We ran LAK on r²SCAN geometries on an O atom (bonded to 1 In and 2 Ga; 3.57 Å from the defect) at interstitial H (charge +1; as a hydroxyl; nearest metals Ga at 2.4 Å, Ga at 2.5 Å, In at 2.5 Å, Ga at 2.6 Å and In at 2.8 Å) in amorphous In-Ga oxide (In:Ga = 1:2) (remark: such values missed their lab check; a learned potential made the glass) and found that its quadrupole coupling C_Q of ¹⁷O is 5.21 MHz. We ran LAK on r²SCAN geometries on an O atom (of a hydroxyl; neighbours Zn at 2.05 Å (which has 5 O), Zn at 2.09 Å (5 O), In at 2.27 Å (6 O); H at 1.014 Å; 1.01 Å from the defect) at interstitial H (charge -1; as a hydroxyl; nearest metals Zn at 2.2 Å, In at 2.4 Å, In at 2.6 Å, Zn at 2.7 Å and Zn at 2.8 Å) in amorphous indium gallium zinc oxide with an atomic ratio of In:Ga:Zn = 2:1:3 (remark: such values missed their lab check; a learned potential made the glass; it may ionize in a larger cell; metals trap two of the electrons, and in HSE06 such forms are almost never as stable as charge +1) and found that its quadrupole coupling C_Q of ¹⁷O is -4.24 MHz and its field-gradient asymmetry η is 0.21. We ran HSE06 on r²SCAN geometries on an O atom (bonded to 1 In and 2 Zn; 3.26 Å from the defect) at interstitial H (charge -1; as a hydroxyl; nearest metals Zn at 2.2 Å, In at 2.4 Å, Zn at 2.4 Å, Zn at 2.7 Å and Zn at 3.0 Å) in amorphous In-Ga-Zn oxide (In:Ga:Zn = 1:1:2) (remark: such values missed their lab check; a learned potential made the glass; it may ionize in a larger cell; metals trap two of the electrons, and in HSE06 such forms are almost never as stable as charge +1) and found that its quadrupole coupling C_Q of ¹⁷O is 5.09 MHz. We ran LAK on r²SCAN geometries on an O atom (bonded to 3 In and 1 Ga; 3.96 Å from the defect) at interstitial H (charge -1; as a hydroxyl; nearest metals Ga at 2.4 Å, In at 2.5 Å, In at 2.7 Å, In at 2.9 Å and In at 3.0 Å) in amorphous In-Ga oxide (In:Ga = 2:1) (remark: such values missed their lab check; a learned potential made the glass; the structure isn't a minimum in HSE06; it may ionize in a larger cell; metals trap two of the electrons, and in HSE06 such forms are almost never as stable as charge +1) and found that its quadrupole coupling C_Q of ¹⁷O is 3.50 MHz. When an O atom (bonded to 2 In and 2 Zn at 2.00 to 2.35 Å) in amorphous In-Ga-Zn oxide (In:Ga:Zn = 5:1:6) (defect-free, quenched sample 5) is calculated with r²SCAN with semicore states (remark: such values missed their lab check; a learned potential made the glass), the quadrupole coupling C_Q of ¹⁷O is 3.73 MHz. When an O atom (bonded to 4 In at 2.13 to 2.46 Å) in non-crystalline In2O3 (pristine structure from quench run 7) is calculated with LAK on r²SCAN geometries (remark: such values missed their lab check; a learned potential made the glass; the sign means little, as η is near 1), the quadrupole coupling C_Q of ¹⁷O is -1.98 MHz. We ran r²SCAN with semicore states on an O atom (bonded to 1 In and 2 Ga at 1.82 to 2.17 Å) in amorphous indium gallium zinc oxide with an atomic ratio of In:Ga:Zn = 1:4:1 (pristine structure from quench run 5) (remark: such values missed their lab check; a learned potential made the glass) and found that its quadrupole coupling C_Q of ¹⁷O is 5.42 MHz. We ran HSE06 on r²SCAN geometries on an O atom (bonded to 4 In; 2.92 Å from the defect) at an O vacancy (charge +2; the missing O was bonded to 4 In; nearest metals In at 2.2 Å, In at 2.4 Å, In at 2.7 Å, In at 2.8 Å and In at 3.5 Å) in amorphous indium gallium zinc oxide with an atomic ratio of In:Ga:Zn = 10:1:1 (remark: such values missed their lab check; a learned potential made the glass; the sign means little, as η is near 1) and found that its quadrupole coupling C_Q of ¹⁷O is 2.43 MHz. We ran LAK on r²SCAN geometries on an O atom (bonded to 3 Ga; 2.65 Å from the defect) at an O vacancy (charge 0; the missing O was bonded to 3 Ga; nearest metals Ga at 1.3 Å, Ga at 1.4 Å, Ga at 3.0 Å, Ga at 3.2 Å and Ga at 3.5 Å) in amorphous Ga-Zn mixed oxide with a molar Ga-to-Zn ratio of 5:1 (remark: such values missed their lab check; a learned potential made the glass; includes a lasting rearrangement of the glass) and found that its quadrupole coupling C_Q of ¹⁷O is 4.58 MHz. When an O atom (bonded to 2 Ga and 1 Zn; 2.90 Å from the defect) at an O vacancy holding one H (charge +1; as H on metal; the missing O was bonded to 3 Ga; nearest metals Ga at 1.6 Å, Ga at 2.2 Å, Ga at 2.7 Å, Zn at 3.2 Å and Ga at 3.5 Å) in amorphous Ga-Zn mixed oxide with a molar Ga-to-Zn ratio of 2:1 is calculated with r2SCAN (remark: such values missed their lab check; a learned potential made the glass), the quadrupole coupling C_Q of ¹⁷O is 4.42 MHz and the field-gradient asymmetry η is 0.19. We ran HSE06 on r²SCAN geometries on an O atom (bonded to 1 Ga and 2 Zn; to 1 In, 1 Ga and 2 Zn without the defect; 2.99 Å from the defect) at an O vacancy holding one H (charge +1; as H on metal; the missing O was bonded to 3 In and 1 Zn; nearest metals In at 1.8 Å, Zn at 2.0 Å, In at 2.2 Å, Ga at 3.5 Å and Zn at 3.7 Å) in amorphous indium gallium zinc oxide with an atomic ratio of In:Ga:Zn = 2:1:2 (remark: such values missed their lab check; a learned potential made the glass; includes a lasting rearrangement of the glass; the sign means little, as η is near 1) and found that its quadrupole coupling C_Q of ¹⁷O is -2.40 MHz. When an O atom (bonded to 1 In, 1 Ga and 1 Zn; 3.00 Å from the defect) at an O vacancy (charge +2; the missing O was bonded to 1 Ga and 3 Zn; nearest metals Ga at 1.8 Å, Zn at 2.0 Å, Zn at 2.3 Å, Zn at 2.5 Å and Ga at 2.9 Å) in amorphous In-Ga-Zn oxide (In:Ga:Zn = 1:1:4) is calculated with LAK on r²SCAN geometries (remark: such values missed their lab check; a learned potential made the glass), the quadrupole coupling C_Q of ¹⁷O is 3.53 MHz.